tungstenite (WS2) (P63/mmc), indium incorporated on the tungsten sublattice (InW), μi = μi(pure element) for every species by HSE06 (remark: a hybrid suits this metal reservoir poorly; not checked against measurements) → formation energy (EF = Eg/2) 5.05 eV, defect charge state q (EF at midgap) -1 e, formation energy at the VBM for charge state 0 5.46 eV, formation energy at the VBM for charge state -1 5.85 eV, formation energy at the VBM for charge state -2 6.97 eV
wurtzite CdSe (P63mc), interstitial B, with the pure elements as reservoirs by rev-vdW-DF2 with HSE06 band edges (remark: a lower state may be missing; not checked against measurements) → formation energy (EF = Eg/2) 2.84 eV, defect charge state q (EF at midgap) 3 e
ZrO2 (P42/nmc), Nb on Zr's site, with the pure elements as reservoirs by rev-vdW-DF2 with HSE06 band edges (remark: not checked against measurements) → formation energy (EF = Eg/2) 1.98 eV, defect charge state q (EF at midgap) 1 e
4H-SiC (P63mc), interstitial Fe, with the pure elements as reservoirs by r2SCAN with HSE06 band edges (remark: a lower state may be missing; not checked against measurements) → formation energy (EF = Eg/2) 5.40 eV, defect charge state q (EF at midgap) 1 e
zinc-blende GeSi, potassium incorporated on the silicon sublattice (KSi), μi = μi(pure element) for every species by r2SCAN with HSE06 band edges (remark: not converged with the cell's size; not checked against measurements) → formation energy (EF = Eg/2) 3.93 eV, defect charge state q (EF at midgap) 0.00 e
trigonal Te, interstitial magnesium (Mg_i), μi = μi(pure element) for every species by rev-vdW-DF2 with HSE06 band edges (remark: an unsure finite-size correction; a lower state may be missing; not checked against measurements) → formation energy (EF = Eg/2) -0.43 eV, defect charge state q (EF at midgap) 2 e
tetragonal TiPbO3 (P4mm), interstitial phosphorus (P_i), μi = μi(pure element) for every species by r2SCAN with HSE06 band edges (remark: a lower state may be missing; not checked against measurements) → formation energy (EF = Eg/2) 1.44 eV, defect charge state q (EF at midgap) 3 e
As2Se3 (C2/m), lanthanum incorporated on the arsenic sublattice (LaAs), 4i site, CN = 3 (Se), d_avg = 2.47 Å, each μ equal to that of the pure element by rev-vdW-DF2 with HSE06 band edges (remark: not checked against measurements) → formation energy (EF = Eg/2) -3.98 eV, defect charge state q (EF at midgap) 0.00 e
sinoite (Si2ON2), rhenium incorporated on the silicon sublattice (ReSi), μi = μi(pure element) for every species by HSE06 (remark: a hybrid suits this metal reservoir poorly; not checked against measurements) → formation energy (EF = Eg/2) 6.57 eV, defect charge state q (EF at midgap) 0.00 e, formation energy at the VBM for charge state +2 2.96 eV, formation energy at the VBM for charge state +1 3.87 eV, formation energy at the VBM for charge state 0 6.57 eV, formation energy at the VBM for charge state -1 11.07 eV
C (Fd-3m), interstitial Mn, with the pure elements as reservoirs by rev-vdW-DF2 with HSE06 band edges (remark: a lower state may be missing; not checked against measurements) → formation energy (EF = Eg/2) 14.27 eV, defect charge state q (EF at midgap) 0.00 e
Al7ScN8 (Cm), oxygen incorporated on the nitrogen sublattice (ON), ordered alloy, Wyckoff position 2a, neighbors: 3 Al + 1 Sc, mean distance 1.92 Å, elemental reservoirs by r2SCAN with HSE06 band edges (remark: not checked against measurements) → formation energy (EF = Eg/2) -2.79 eV, defect charge state q (EF at midgap) 1 e
AlN, calcium incorporated on the aluminum sublattice (CaAl), μi = μi(pure element) for every species by rev-vdW-DF2 with HSE06 band edges (remark: not converged with the cell's size; not checked against measurements) → formation energy (EF = Eg/2) 2.89 eV, defect charge state q (EF at midgap) -1 e
tetragonal perovskite TiBaO3, carbon incorporated on the barium sublattice (CBa), μi = μi(pure element) for every species by r2SCAN with HSE06 band edges (remark: the perfect host is probably unstable at 0 K; not checked against measurements) → formation energy (EF = Eg/2) 5.92 eV, defect charge state q (EF at midgap) 2 e
GaInZnO4 (R3m), iridium incorporated on the gallium sublattice (IrGa), μi = μi(pure element) for every species by r2SCAN with HSE06 band edges (remark: not checked against measurements) → formation energy (EF = Eg/2) 5.44 eV, defect charge state q (EF at midgap) 1 e
rhombohedral Sb2Te3, tin incorporated on the tellurium sublattice (SnTe), 6c Wyckoff site, 3 Sb neighbors at an average of 3.00 Å, chemical potentials referenced to the elemental phases (Δμi = 0) by rev-vdW-DF2 with HSE06 band edges (remark: an unsure finite-size correction; a lower state may be missing; not checked against measurements) → formation energy (EF = Eg/2) 0.39 eV, defect charge state q (EF at midgap) -2 e
InP, iodine incorporated on the phosphorus sublattice (IP), μi = μi(pure element) for every species by rev-vdW-DF2 with HSE06 band edges (remark: not converged with the cell's size; not checked against measurements) → formation energy (EF = Eg/2) 0.87 eV, defect charge state q (EF at midgap) 2 e